Sc₈Sb (space group I4/mmm, #139); r2SCAN; net magnetization: 0.0 μB per atom
Ba₂Ca₄Rh (space group I4/mmm, #139); r2SCAN; net magnetization: 0.1 μB per atom